First-principles data

Q: What does HSE06 on r2SCAN geometries give for a Ga atom (neighbours O at 1.86, 1.87 and 1.88 Å; H at 1.62 Å; nearest metal Ga at 3.03 Å; 1.62 Å from the defect) at an O vacancy holding two H (charge +2; as one H on metal and a hydroxyl; the missing O was bonded to 3 Ga; nearest metals Ga at 1.7 Å, Ga at 2.1 Å, Ga at 2.9 Å, Ga at 3.3 Å and Ga at 3.4 Å) in amorphous form of Ga<sub>2</sub>O<sub>3</sub> (remark: such values missed their lab check; a learned potential made the glass)?
A: The ⁷¹Ga QCC (C_Q) is 11.1 MHz and the quadrupolar asymmetry parameter η<sub>Q</sub> is 0.82.

Task: estimate the LAK on r2SCAN geometries result for a Ga atom (bonded to 4 O; 3.24 Å from the defect) at interstitial H (charge +1; as a hydroxyl; nearest metals Zn at 2.3 Å, Ga at 2.4 Å, Zn at 2.5 Å, Ga at 2.7 Å and Ga at 3.2 Å) in a-Ga-Zn-O (cation ratio Ga:Zn = 2:1) (remark: such values missed their lab check; a learned potential made the glass; includes a lasting rearrangement of the glass).
Answer: ⁷¹Ga QCC (C_Q) -15.8 MHz

Q: What does HSE06 on r2SCAN geometries give for a Ga atom (bonded to 4 O; to 5 O without the defect; 2.47 Å from the defect) at interstitial H (charge +1; as a hydroxyl; nearest metals Ga at 2.3 Å, Ga at 2.4 Å, Ga at 2.5 Å, Ga at 2.6 Å and Ga at 3.4 Å) in amorphous Ga-Zn oxide (Ga:Zn = 5:1) (remark: such values missed their lab check; a learned potential made the glass; includes a lasting rearrangement of the glass)?
A: The ⁷¹Ga QCC (C_Q) is -17.5 MHz.

Task: estimate the LAK on r2SCAN geometries result for a Ga atom (bonded to 4 O; 3.09 Å from the defect) at an O vacancy with one H 2.3 Å away (charge -1; as H on metal; the missing O was bonded to 1 In and 3 Ga; the metals nearest to the vacant site are Ga at 1.6 Å, Ga at 1.7 Å, Ga at 2.3 Å, In at 2.7 Å and Ga at 3.3 Å) in a-In-Ga-O (cation ratio In:Ga = 1:2) (remark: such values missed their lab check; a learned potential made the glass; metals trap two of the electrons, and in HSE06 such forms are almost never as stable as charge +1).
Answer: ⁷¹Ga QCC (C_Q) 14.3 MHz

Q: What does HSE06 on r2SCAN geometries give for a Ga atom (bonded to 4 O; 2.32 Å from the defect) at interstitial H (charge +1; as a hydroxyl; nearest metals Ga at 2.3 Å, Ga at 2.6 Å, In at 2.7 Å, Zn at 3.0 Å and Ga at 3.2 Å) in amorphous In-Ga-Zn-O (In:Ga:Zn = 1:4:1) (remark: such values missed their lab check; a learned potential made the glass)?
A: The ⁷¹Ga QCC (C_Q) is -11.0 MHz.

Q: What does r2SCAN give for a Ga atom (bonded to 5 O; 3.02 Å from the defect) at interstitial H (charge +1; as a hydroxyl; nearest metals Zn at 2.4 Å, Zn at 2.5 Å, Zn at 2.5 Å, Ga at 3.0 Å and Zn at 3.0 Å) in amorphous Ga-Zn oxide (Ga:Zn = 1:1) (remark: such values missed their lab check; a learned potential made the glass; the sign means little, as η is near 1)?
A: The ⁷¹Ga QCC (C_Q) is 7.2 MHz and the quadrupolar asymmetry parameter η<sub>Q</sub> is 0.97.

Q: What does r2SCAN give for a Ga atom (bonded to 5 O at 1.85 to 1.99 Å) in amorphous In-Ga oxide (In:Ga = 1:5) (defect-free, quenched sample 8) (remark: such values missed their lab check; a learned potential made the glass; the sign means little, as η is near 1)?
A: The ⁷¹Ga QCC (C_Q) is -18.0 MHz and the quadrupolar asymmetry parameter η<sub>Q</sub> is 0.95.